r2SCAN+rVV10 run on Zr2P3S in #99 finished: volume per atom = 16.9 Å^3/atom